DFT results

Compound	Space group	Method	Surface energy [J/m²]
Cu3Zr3O(2 1 1) surface	Fd-3m, #227	DFT-r2SCAN	1.8